First-principles data

compound; space group; case; theory; remark; volume [Å³/atom]
PtIr₂Cu; #123; -; HSE06 hybrid DFT; -; 13.8
KSr₂Ca₃; #123; -; DFT (PBEsol); doubtful; 48.1
ordered In₀.₆Al₀.₄P; #119; (001) biaxial strain, ε = -2%; DFT (PBEsol); -; 22.8
BaMg2SbBi; P3m1; -; TM; -; 32.5
SrMgSi₄; #191; -; PET-MAD-S 1.6 (machine-learned potential); -; 19.5
YAuAgAl; #216; -; HSE06 hybrid DFT; -; 19.7
NaLiSeO4; I-4; -; SCAN0; -; 14.4
AlTiSiN; #186; -; r2SCAN meta-GGA; -; 12.0